Relaxed structures from a DFT study of these cases:
- an S vacancy with added N near the interface of amorphous Al2O3 on monolayer MoS2
- an S vacancy near the interface of amorphous Al2O3 on monolayer MoS2

They can include metastable forms and reference structures, such as a clean host or a free molecule. Learned potentials proposed many of the starting structures, and made any amorphous part.

A periodic cell (Al60H8Mo16NO94S31, charge -3), relaxed in r2SCAN+rVV10:
210
Lattice="12.6898 0 0 0 10.9897 0 0 0 19.6064" pbc="T T T"
S 3.713 7.242 1.294
S 3.693 1.756 1.53
S 6.875 1.767 1.517
S 2.085 4.505 1.513
S 5.29 4.507 1.517
S 11.619 4.516 1.55
S 6.873 7.244 1.531
S 0.512 7.265 1.503
S 10.028 7.266 1.534
S 2.124 10.008 1.532
S 5.287 10.011 1.506
S 8.448 10 1.545
S 0.499 1.784 1.606
S 10.028 1.753 1.573
S 8.449 4.507 1.556
S 11.577 10.01 1.581
Mo 2.209 6.403 2.994
Mo 5.178 6.386 3.017
Mo 3.712 8.946 3.002
Mo 8.401 0.839 3.104
Mo 2.091 0.864 3.094
Mo 5.306 0.862 3.078
Mo 11.646 0.862 3.131
Mo 0.515 3.611 3.117
Mo 3.688 3.604 3.064
Mo 6.854 3.569 3.096
Mo 10.033 3.603 3.11
Mo 8.467 6.348 3.1
Mo 11.612 6.363 3.081
Mo 0.516 9.079 3.077
Mo 6.857 9.08 3.079
Mo 10.005 9.06 3.119
N 3.698 7.25 4.043
S 3.704 1.765 4.613
S 10.022 1.758 4.649
S 2.144 4.598 4.611
S 5.249 4.564 4.613
S 11.63 4.558 4.632
S 0.599 7.244 4.609
S 6.796 7.238 4.63
S 2.166 9.94 4.576
S 5.231 9.957 4.607
S 0.54 1.78 4.685
S 6.847 1.764 4.678
S 8.434 4.51 4.654
S 10.043 7.25 4.673
S 8.418 9.989 4.664
S 11.63 9.989 4.655
H 2.067 10.701 6.54
H 8.306 6.999 6.747
H 8.838 1.538 6.901
H 3.145 2.296 7.254
O 11.348 3.472 7.321
O 2.2 2.625 7.373
O 2.212 10.913 7.487
O 9.302 1.512 7.747
O 11.637 6.517 7.737
O 8.5 6.893 7.697
O 10.509 9.119 7.742
O 12.264 0.628 7.831
O 4.705 2.05 7.81
O 0.706 8.87 7.899
Al 11.052 1.949 7.995
O 6.674 4.548 8.04
O 3.897 4.818 8.049
Al 12 4.806 8.146
O 1.064 5.317 8.066
Al 1.246 1.326 8.235
Al 10.211 7.498 8.175
Al 11.965 9.862 8.224
Al 0.717 7.107 8.276
O 2.712 7.573 8.313
Al 5.27 3.611 8.379
Al 2.267 4.097 8.378
Al 2.455 9.368 8.441
O 4.546 9.909 8.417
Al 7.125 6.083 8.589
O 5.622 7.149 8.569
Al 5.168 0.613 8.671
Al 3.969 6.437 8.725
O 6.827 1.074 9.153
O 0.464 2.736 9.257
Al 5.514 8.742 9.34
Al 8.573 1.415 9.395
O 2.264 1.099 9.693
O 10.652 1.917 9.764
O 11.568 4.714 9.885
O 10.093 7.147 9.89
O 0.209 7.267 10.008
O 12.012 9.926 10.038
O 2.686 3.81 10.075
O 5.28 3.424 10.197
O 2.127 9.641 10.23
O 9.297 10.975 10.175
O 7.574 6.189 10.312
O 6.863 9.336 10.252
O 4.828 0.567 10.486
O 3.731 6.172 10.496
Al 1.685 2.499 10.613
Al 11.802 3.049 10.638
O 8.008 2.559 10.651
Al 11.517 6.295 10.725
Al 11.051 0.253 10.776
Al 6.195 1.929 10.846
Al 3.103 0.143 10.919
O 4.622 8.587 10.856
Al 0.541 8.808 10.892
Al 4.021 4.47 11.092
Al 8.191 10.06 11.123
Al 8.937 7.1 11.306
O 12.463 1.177 11.387
Al 3.408 7.566 11.597
Al 5.596 9.94 11.739
O 0.557 3.301 11.818
Al 6.828 5.592 11.787
O 9.161 8.788 11.841
O 7.025 0.159 12.013
O 10.578 3.428 12.038
O 2.554 1.671 12.107
Al 8.838 3.107 12.069
O 10.219 6.145 12.086
O 1.747 7.917 12.116
O 5.301 4.977 12.324
O 12.558 5.699 12.268
O 12.049 8.426 12.344
O 3.876 10.349 12.392
O 10.549 10.803 12.512
O 5.833 2.279 12.623
O 2.891 4.363 12.602
O 7.698 4.297 12.671
O 7.742 6.774 12.739
Al 0.679 1.609 12.857
Al 10.536 9.098 13.045
Al 1.022 4.45 13.097
Al 10.953 4.868 13.074
Al 0.463 7.164 13.136
O 8.783 1.792 13.211
O 6.187 9.007 13.175
O 4.015 7.143 13.253
Al 7.049 1.238 13.622
Al 3.19 2.705 13.624
O 1.344 0.04 13.676
Al 10.291 1.053 13.708
Al 6.034 3.808 13.731
Al 3.088 10.801 13.835
Al 3.456 5.58 13.967
O 11.972 1.557 14.091
O 1.46 2.856 14.134
Al 8.119 5.689 14.087
O 1.599 5.869 14.129
Al 4.901 8.37 14.166
O 12.188 4.343 14.322
O 9.636 4.739 14.299
O 4.28 3.892 14.533
O 9.447 8.618 14.473
O 3.713 1.258 14.615
O 12.133 7.145 14.681
O 6.841 2.598 14.823
O 6.56 5.242 14.778
Al 7.481 9.136 14.764
O 6.938 10.89 14.808
O 3.646 9.485 14.894
O 11.669 9.755 14.901
Al 0.245 10.936 15.046
O 9.756 0.445 15.225
Al 12.578 2.812 15.399
O 6.019 8.264 15.507
Al 0.039 5.627 15.682
O 3.754 6.009 15.695
O 8.458 6.529 15.709
Al 10.093 7.132 15.787
Al 9.877 4.335 16.043
Al 12.541 8.364 15.999
O 1.173 9.575 16.04
Al 10.039 9.81 16.03
O 0.511 1.257 16.234
O 10.788 2.816 16.249
Al 4.072 1.396 16.371
Al 4.248 4.417 16.441
O 10.985 5.668 16.387
O 8.254 9.612 16.424
O 0.653 4.102 16.513
Al 2.876 9.522 16.485
Al 6.966 2.731 16.593
Al 7.04 5.471 16.566
Al 7.058 -0.001 16.668
Al 9.833 1.393 16.709
O 0.979 6.957 16.653
O 3.289 2.911 16.767
O 8.293 4.106 16.764
O 10.896 8.344 16.767
O 5.72 1.287 16.859
O 5.839 4.072 17.009
Al 2.696 6.639 16.999
O 8.137 1.429 17.145
O 2.991 0.175 17.16
Al 5.57 8.076 17.206
O 3.642 8.154 17.3
O 10.577 10.976 17.469
Al 1.956 3.726 17.619
O 6.287 6.619 17.636
Al 1.353 0.758 17.689
O 5.963 9.765 17.726
O 2.951 5.134 17.854
H 11.332 10.802 18.069
O 0.359 10.619 18.504
O 1.481 2.314 18.565
H 5.663 10.089 18.592
H 0.536 10.257 19.38
H 1.07 2.284 19.478

A periodic cell (Al60H8Mo16NO94S31, charge -2, net moment 1 μB), relaxed in r2SCAN+rVV10:
210
Lattice="12.6898 0 0 0 10.9897 0 0 0 19.6064" pbc="T T T"
S 3.675 7.233 1.3
S 3.663 1.753 1.517
S 6.832 1.755 1.531
S 2.056 4.501 1.511
S 5.254 4.499 1.506
S 8.417 4.5 1.539
S 11.587 4.504 1.533
S 6.834 7.239 1.52
S 0.484 7.25 1.495
S 9.989 7.256 1.537
S 2.094 9.992 1.524
S 5.252 9.994 1.504
S 8.416 9.995 1.539
S 0.459 1.763 1.613
S 9.997 1.752 1.556
S 11.551 9.994 1.562
Mo 2.167 6.389 2.995
Mo 5.154 6.372 3.013
Mo 3.679 8.947 3.003
Mo 2.086 0.843 3.084
Mo 5.241 0.836 3.073
Mo 8.397 0.834 3.097
Mo 11.578 0.827 3.12
Mo 0.483 3.615 3.108
Mo 3.657 3.596 3.06
Mo 6.826 3.587 3.087
Mo 10.002 3.599 3.097
Mo 8.412 6.327 3.089
Mo 11.591 6.343 3.07
Mo 0.483 9.068 3.066
Mo 6.824 9.071 3.075
Mo 9.988 9.071 3.11
N 3.663 7.24 4.039
S 3.668 1.761 4.616
S 9.992 1.762 4.645
S 8.405 4.502 4.65
S 11.595 4.545 4.629
S 2.111 4.585 4.611
S 5.213 4.554 4.612
S 0.56 7.235 4.604
S 6.761 7.233 4.624
S 10.004 7.24 4.649
S 2.123 9.926 4.574
S 5.201 9.944 4.609
S 0.501 1.759 4.657
S 6.808 1.754 4.65
S 8.391 9.986 4.655
S 11.604 9.972 4.654
H 2.034 10.693 6.555
H 8.328 6.987 6.757
H 8.853 1.557 6.919
H 3.167 2.295 7.286
O 11.366 3.475 7.309
O 2.214 2.624 7.369
O 2.222 10.914 7.487
O 11.646 6.516 7.731
O 8.515 6.887 7.706
O 10.528 9.114 7.722
O 12.277 0.629 7.825
O 9.325 1.522 7.756
O 4.711 2.051 7.8
O 0.718 8.871 7.89
Al 11.079 1.962 8.017
O 6.678 4.552 8.024
O 3.904 4.818 8.047
O 1.074 5.318 8.06
Al 1.258 1.329 8.242
Al 12.011 4.807 8.154
Al 10.227 7.499 8.188
Al 11.976 9.863 8.231
Al 0.731 7.109 8.284
O 2.722 7.573 8.312
Al 5.279 3.612 8.385
Al 2.274 4.096 8.384
Al 2.468 9.369 8.449
O 4.555 9.911 8.412
Al 7.132 6.08 8.599
O 5.632 7.149 8.566
Al 5.177 0.617 8.677
Al 3.978 6.436 8.73
O 6.838 1.083 9.145
O 0.469 2.739 9.253
Al 5.522 8.743 9.34
Al 8.584 1.42 9.402
O 2.278 1.104 9.692
O 10.664 1.923 9.775
O 11.576 4.717 9.888
O 10.105 7.154 9.898
O 0.216 7.271 10.008
O 12.019 9.927 10.038
O 2.694 3.809 10.077
O 5.29 3.425 10.197
O 6.872 9.341 10.247
O 2.133 9.647 10.23
O 9.309 10.977 10.174
O 7.583 6.187 10.317
O 4.837 0.569 10.486
O 3.74 6.171 10.498
Al 1.69 2.499 10.618
O 8.017 2.563 10.655
Al 11.809 3.057 10.653
Al 11.528 6.299 10.735
Al 11.063 0.255 10.783
Al 3.111 0.148 10.924
Al 6.207 1.929 10.853
O 4.628 8.59 10.852
Al 0.551 8.811 10.898
Al 4.03 4.47 11.097
Al 8.2 10.064 11.122
Al 8.944 7.102 11.313
O 12.481 1.176 11.388
Al 3.417 7.567 11.599
Al 5.604 9.945 11.736
O 0.566 3.305 11.82
Al 6.836 5.595 11.795
O 9.166 8.792 11.843
O 7.031 0.168 12.006
O 10.587 3.432 12.046
O 2.562 1.671 12.109
Al 8.846 3.111 12.075
O 10.227 6.148 12.091
O 1.757 7.919 12.116
O 5.308 4.978 12.328
O 12.568 5.703 12.271
O 12.057 8.427 12.344
O 3.885 10.35 12.392
O 10.561 10.804 12.515
O 5.84 2.283 12.627
O 2.9 4.362 12.605
O 7.705 4.3 12.679
O 7.75 6.778 12.746
Al 0.691 1.608 12.862
Al 10.543 9.098 13.044
Al 1.031 4.453 13.101
Al 10.96 4.873 13.081
Al 0.474 7.166 13.14
O 8.791 1.792 13.213
O 6.199 9.013 13.17
O 4.025 7.144 13.253
Al 7.058 1.24 13.622
Al 3.2 2.706 13.625
O 1.355 0.039 13.682
Al 10.3 1.054 13.71
Al 6.046 3.81 13.734
Al 3.098 10.8 13.835
Al 3.466 5.582 13.968
O 11.982 1.557 14.095
O 1.469 2.858 14.136
Al 8.127 5.692 14.094
O 1.609 5.872 14.132
Al 4.914 8.373 14.159
O 12.198 4.347 14.325
O 9.644 4.743 14.305
O 4.291 3.892 14.537
O 9.46 8.618 14.476
O 3.722 1.258 14.617
O 12.143 7.15 14.684
O 6.851 2.598 14.828
O 6.569 5.242 14.788
Al 7.494 9.135 14.759
O 6.949 10.891 14.806
O 3.657 9.484 14.895
O 11.681 9.758 14.912
Al 0.253 10.943 15.05
O 9.767 0.445 15.227
Al 12.585 2.818 15.397
O 6.034 8.254 15.498
Al 0.048 5.633 15.683
O 3.765 6.007 15.7
O 8.467 6.531 15.717
Al 10.104 7.135 15.79
Al 9.887 4.34 16.047
Al 12.55 8.371 16
Al 10.048 9.811 16.032
O 1.181 9.587 16.062
O 0.521 1.266 16.238
O 10.799 2.82 16.253
Al 4.088 1.398 16.367
Al 4.268 4.414 16.43
O 10.996 5.672 16.393
O 8.262 9.613 16.426
O 0.659 4.106 16.515
Al 2.889 9.522 16.484
Al 6.98 2.736 16.596
Al 7.054 5.477 16.573
Al 7.072 0.004 16.659
Al 9.843 1.396 16.706
O 0.99 6.963 16.657
O 3.303 2.912 16.77
O 8.306 4.11 16.776
O 10.906 8.347 16.775
O 5.733 1.289 16.868
O 5.852 4.076 17.022
Al 2.706 6.639 16.998
O 3.011 0.175 17.169
O 8.149 1.432 17.151
Al 5.582 8.074 17.193
O 3.653 8.155 17.305
O 10.581 10.982 17.479
Al 1.969 3.733 17.604
Al 1.373 0.763 17.679
O 6.304 6.626 17.651
O 5.97 9.768 17.709
O 2.954 5.14 17.869
H 11.342 10.814 18.07
H 5.59 10.135 18.52
O 0.366 10.663 18.533
O 1.508 2.322 18.572
H 1.04 2.301 19.445
H 0.599 10.241 19.365

A periodic cell (Al60H8Mo16NO94S31, charge -1), relaxed in r2SCAN+rVV10:
210
Lattice="12.6898 0 0 0 10.9897 0 0 0 19.6064" pbc="T T T"
S 3.644 7.18 1.316
S 3.634 1.702 1.524
S 6.799 1.702 1.538
S 2.03 4.446 1.535
S 5.219 4.447 1.514
S 8.387 4.445 1.54
S 11.563 4.445 1.537
S 0.459 7.192 1.497
S 6.802 7.187 1.523
S 9.961 7.202 1.538
S 2.067 9.934 1.527
S 5.219 9.937 1.513
S 8.385 9.943 1.54
S 0.434 1.712 1.611
S 9.97 1.699 1.557
S 11.524 9.943 1.556
Mo 2.133 6.333 3.011
Mo 5.13 6.319 3.024
Mo 3.646 8.9 3.017
Mo 2.062 0.786 3.088
Mo 5.205 0.781 3.083
Mo 8.374 0.78 3.103
Mo 11.552 0.774 3.123
Mo 3.63 3.539 3.079
Mo 6.796 3.538 3.094
Mo 9.975 3.542 3.103
Mo 0.456 3.559 3.123
Mo 8.379 6.271 3.092
Mo 11.568 6.285 3.073
Mo 0.452 9.014 3.066
Mo 6.796 9.019 3.082
Mo 9.963 9.026 3.112
N 3.633 7.189 4.056
S 3.636 1.702 4.633
S 2.082 4.53 4.633
S 5.185 4.502 4.63
S 11.563 4.49 4.64
S 0.525 7.186 4.615
S 6.735 7.182 4.634
S 2.084 9.867 4.582
S 5.174 9.889 4.623
S 0.474 1.7 4.668
S 6.778 1.7 4.658
S 9.964 1.707 4.655
S 8.377 4.449 4.659
S 9.977 7.189 4.65
S 8.365 9.934 4.663
S 11.576 9.921 4.659
H 2.014 10.66 6.546
H 8.316 6.994 6.751
H 9.002 1.84 7.003
H 3.192 2.326 7.29
O 11.363 3.508 7.325
O 2.226 2.636 7.352
O 2.27 10.911 7.451
O 11.643 6.582 7.684
O 8.507 6.899 7.698
O 10.532 9.152 7.658
O 12.328 0.643 7.821
O 9.422 1.609 7.839
O 4.707 2.041 7.775
O 0.742 8.897 7.853
O 6.643 4.555 8.011
O 1.063 5.341 8.049
Al 11.202 2.013 8.128
O 3.853 4.792 8.092
Al 11.995 4.889 8.1
Al 1.319 1.314 8.215
Al 10.219 7.551 8.168
Al 11.987 9.873 8.202
Al 0.761 7.143 8.274
O 2.722 7.574 8.301
Al 5.245 3.607 8.386
Al 2.507 9.376 8.445
O 4.543 9.892 8.424
Al 2.201 4.065 8.45
Al 7.12 6.078 8.591
O 5.614 7.137 8.574
Al 5.151 0.61 8.675
Al 3.955 6.42 8.745
O 6.82 1.07 9.116
O 0.486 2.764 9.215
Al 8.539 1.398 9.386
Al 5.526 8.73 9.358
O 2.344 1.105 9.656
O 11.567 4.829 9.839
O 10.838 1.93 9.895
O 10.101 7.223 9.88
O 0.239 7.31 9.99
O 12.012 9.904 9.994
O 2.629 3.771 10.14
O 9.353 0.034 10.159
O 5.254 3.395 10.187
O 6.891 9.344 10.236
O 2.159 9.65 10.222
O 7.598 6.196 10.298
O 4.853 0.547 10.492
O 3.705 6.167 10.509
Al 1.622 2.399 10.637
O 8.015 2.571 10.624
Al 11.79 3.258 10.638
Al 11.529 6.4 10.731
Al 11.197 0.287 10.793
Al 6.196 1.926 10.847
Al 3.122 0.144 10.935
O 4.652 8.57 10.882
Al 0.573 8.85 10.888
Al 3.996 4.457 11.096
Al 8.231 10.096 11.087
Al 8.937 7.147 11.301
O 0.117 0.942 11.376
Al 3.422 7.56 11.623
Al 5.628 9.95 11.739
O 0.497 3.255 11.825
Al 6.838 5.612 11.77
O 9.174 8.833 11.84
O 7.055 0.178 11.99
Al 8.845 3.125 12.046
O 10.566 3.523 12.008
O 2.607 1.675 12.127
O 10.237 6.221 12.083
O 1.762 7.936 12.126
O 12.57 5.71 12.24
O 5.317 4.972 12.283
O 12.055 8.43 12.309
O 3.906 10.35 12.411
O 10.628 10.841 12.49
O 5.866 2.284 12.616
O 2.876 4.389 12.627
O 7.711 4.317 12.664
O 7.742 6.799 12.725
Al 0.742 1.554 12.895
Al 10.558 9.128 13.027
Al 1.006 4.441 13.083
Al 10.951 4.933 13.072
Al 0.462 7.177 13.124
O 8.82 1.811 13.191
O 6.212 9.025 13.177
O 4.014 7.138 13.304
Al 7.083 1.251 13.611
Al 3.208 2.712 13.607
Al 10.319 1.062 13.702
Al 6.084 3.822 13.684
O 1.41 0.043 13.764
Al 3.147 10.826 13.864
Al 3.394 5.601 14.003
O 12 1.562 14.074
O 1.479 2.863 14.127
Al 8.119 5.73 14.087
O 1.562 5.886 14.133
Al 4.92 8.397 14.162
O 12.186 4.352 14.298
O 9.644 4.795 14.294
O 4.335 3.892 14.482
O 9.463 8.656 14.458
O 3.745 1.297 14.646
O 12.095 7.156 14.659
O 6.88 2.621 14.812
O 6.565 5.258 14.788
Al 7.499 9.146 14.752
O 6.954 10.908 14.796
O 3.676 9.505 14.925
O 11.704 9.76 14.895
Al 0.27 10.942 15.086
O 9.775 0.444 15.209
Al 12.598 2.832 15.379
O 6.037 8.249 15.495
Al 0.062 5.645 15.658
O 8.475 6.572 15.701
Al 10.138 7.133 15.749
O 3.658 5.892 15.791
Al 9.916 4.348 16.024
Al 12.548 8.378 15.989
Al 10.041 9.807 16.018
O 1.169 9.611 16.13
O 0.512 1.289 16.247
O 10.81 2.822 16.223
Al 4.407 4.347 16.261
Al 4.09 1.437 16.4
O 11.014 5.674 16.388
O 8.256 9.628 16.423
O 0.682 4.117 16.474
Al 2.889 9.534 16.503
Al 7.075 0.023 16.644
Al 7.027 2.756 16.58
Al 7.1 5.512 16.576
O 0.971 6.998 16.616
Al 9.861 1.399 16.684
O 3.353 3.006 16.803
O 8.342 4.134 16.765
O 10.902 8.353 16.759
O 5.745 1.321 16.87
O 5.91 4.093 17.031
O 8.169 1.444 17.138
Al 2.652 6.628 17.097
O 3.012 0.206 17.189
Al 5.581 8.082 17.189
O 3.65 8.148 17.308
O 10.587 10.985 17.466
Al 1.976 3.819 17.617
Al 1.368 0.799 17.684
O 6.331 6.649 17.659
O 5.957 9.789 17.688
H 11.348 10.825 18.059
O 2.68 5.278 18.16
H 5.521 10.188 18.452
O 1.532 2.366 18.56
O 0.348 10.756 18.595
H 0.627 10.212 19.334
H 1.047 2.362 19.412

A periodic cell (Al60H8Mo16NO94S31, net moment 1 μB), relaxed in r2SCAN+rVV10:
210
Lattice="12.6898 0 0 0 10.9897 0 0 0 19.6064" pbc="T T T"
S 3.678 7.119 1.32
S 3.667 1.627 1.527
S 6.837 1.638 1.544
S 2.071 4.372 1.544
S 5.251 4.372 1.52
S 8.421 4.383 1.544
S 11.603 4.382 1.541
S 0.489 7.13 1.497
S 6.843 7.128 1.524
S 9.997 7.143 1.54
S 2.092 9.871 1.521
S 5.261 9.876 1.517
S 8.426 9.887 1.538
S 0.469 1.648 1.617
S 10.006 1.642 1.554
S 11.558 9.885 1.55
Mo 5.179 6.247 3.028
Mo 2.155 6.261 3.018
Mo 3.68 8.858 3.019
Mo 2.091 0.71 3.089
Mo 5.246 0.711 3.087
Mo 8.415 0.721 3.105
Mo 11.584 0.713 3.12
Mo 0.498 3.493 3.13
Mo 3.666 3.462 3.088
Mo 6.827 3.473 3.098
Mo 10.012 3.482 3.104
Mo 8.415 6.215 3.093
Mo 11.604 6.226 3.073
Mo 0.481 8.956 3.061
Mo 6.839 8.961 3.083
Mo 10 8.968 3.111
N 3.667 7.121 4.003
S 3.668 1.622 4.64
S 5.221 4.426 4.632
S 11.599 4.428 4.644
S 2.118 4.452 4.637
S 0.546 7.131 4.61
S 6.781 7.127 4.628
S 10.014 7.132 4.647
S 2.105 9.802 4.58
S 5.221 9.828 4.622
S 0.505 1.632 4.668
S 6.819 1.635 4.659
S 10.002 1.647 4.66
S 8.414 4.39 4.662
S 8.409 9.877 4.666
S 11.607 9.863 4.66
H 1.954 10.646 6.556
H 8.305 7 6.755
H 9.036 2.075 7.086
H 3.201 2.341 7.294
O 2.228 2.648 7.335
O 11.348 3.534 7.322
O 2.267 10.918 7.432
O 10.528 9.166 7.633
O 11.634 6.603 7.672
O 8.499 6.909 7.7
O 12.329 0.658 7.812
O 4.699 2.051 7.761
O 0.737 8.914 7.836
O 9.437 1.673 7.863
O 6.63 4.568 7.997
O 1.054 5.356 8.038
O 3.838 4.8 8.092
Al 11.985 4.915 8.101
Al 1.325 1.324 8.203
Al 11.24 2.051 8.17
Al 10.211 7.571 8.169
Al 11.98 9.889 8.196
Al 0.759 7.161 8.274
O 2.715 7.586 8.288
Al 5.233 3.618 8.388
Al 2.509 9.39 8.445
O 4.531 9.903 8.42
Al 2.18 4.069 8.453
Al 7.107 6.087 8.595
O 5.601 7.147 8.572
Al 5.138 0.624 8.679
Al 3.941 6.428 8.749
O 6.807 1.09 9.111
O 0.476 2.776 9.184
Al 8.522 1.42 9.386
Al 5.515 8.741 9.36
O 2.345 1.118 9.644
O 11.556 4.861 9.837
O 10.866 1.948 9.934
O 10.09 7.249 9.879
O 0.233 7.332 9.983
O 12.002 9.917 9.984
O 9.349 0.059 10.149
O 2.603 3.775 10.143
O 5.236 3.403 10.184
O 6.881 9.362 10.229
O 2.153 9.664 10.215
O 7.588 6.207 10.299
O 4.842 0.558 10.492
O 3.684 6.177 10.509
Al 1.592 2.393 10.633
O 8.002 2.591 10.626
Al 11.759 3.311 10.666
Al 11.519 6.436 10.736
Al 11.21 0.303 10.799
Al 3.11 0.158 10.938
Al 6.184 1.939 10.851
O 4.644 8.579 10.884
Al 0.569 8.871 10.886
Al 3.974 4.465 11.096
Al 8.221 10.122 11.075
Al 8.92 7.169 11.3
O 0.157 0.919 11.378
Al 3.412 7.571 11.627
Al 5.618 9.965 11.741
O 0.473 3.257 11.822
Al 6.823 5.63 11.772
O 9.155 8.856 11.835
O 7.044 0.197 11.985
O 10.54 3.564 12.017
O 2.598 1.686 12.129
Al 8.825 3.146 12.052
O 10.228 6.259 12.087
O 1.752 7.955 12.126
O 12.559 5.725 12.235
O 5.302 4.984 12.276
O 12.041 8.441 12.298
O 3.895 10.362 12.414
O 10.629 10.855 12.488
O 5.855 2.3 12.618
O 2.858 4.403 12.627
O 7.694 4.338 12.673
O 7.725 6.82 12.726
Al 0.744 1.555 12.902
Al 10.541 9.136 13.011
Al 0.99 4.452 13.079
Al 10.934 4.97 13.081
Al 0.452 7.194 13.119
O 8.812 1.827 13.193
O 6.198 9.043 13.182
O 4.001 7.148 13.31
Al 7.072 1.268 13.611
Al 3.198 2.726 13.604
Al 10.31 1.075 13.7
Al 6.074 3.84 13.68
O 1.407 0.053 13.792
Al 3.143 10.842 13.87
Al 3.373 5.615 14.009
O 11.994 1.572 14.076
O 1.467 2.877 14.124
Al 8.098 5.758 14.094
O 1.545 5.901 14.135
Al 4.905 8.41 14.163
O 12.171 4.372 14.294
O 9.629 4.835 14.301
O 4.325 3.908 14.475
O 9.461 8.675 14.458
O 3.737 1.315 14.652
O 12.086 7.178 14.653
O 6.869 2.641 14.814
O 6.546 5.279 14.798
Al 7.485 9.162 14.751
O 6.945 10.926 14.797
O 3.65 9.511 14.93
O 11.709 9.778 14.908
Al 0.251 10.979 15.101
O 9.772 0.458 15.21
Al 12.587 2.858 15.375
O 6.024 8.262 15.497
Al 0.055 5.67 15.65
O 8.456 6.603 15.708
O 3.636 5.893 15.808
Al 10.123 7.156 15.75
Al 9.909 4.374 16.025
Al 12.535 8.404 15.982
Al 10.033 9.825 16.017
O 10.801 2.846 16.218
Al 4.42 4.358 16.242
O 1.138 9.662 16.222
O 0.502 1.324 16.256
Al 4.083 1.461 16.404
O 11.007 5.7 16.389
O 8.248 9.647 16.424
O 0.675 4.143 16.467
Al 2.879 9.551 16.511
Al 7.069 0.045 16.64
Al 7.023 2.78 16.581
Al 7.093 5.538 16.586
O 0.965 7.032 16.608
Al 9.852 1.425 16.676
O 3.354 3.037 16.811
O 8.337 4.16 16.772
O 10.893 8.374 16.765
O 5.738 1.342 16.879
O 5.908 4.115 17.044
O 8.162 1.466 17.139
Al 2.636 6.642 17.109
O 3.014 0.225 17.201
Al 5.572 8.102 17.19
O 3.638 8.165 17.323
O 10.581 0.028 17.472
Al 1.965 3.844 17.61
Al 1.36 0.803 17.678
O 6.324 6.674 17.677
O 5.949 9.813 17.686
H 11.341 10.892 18.069
O 2.615 5.312 18.201
H 5.438 10.254 18.374
O 1.522 2.381 18.551
O 0.362 10.858 18.728
H 0.531 9.944 18.961
H 1.039 2.379 19.399
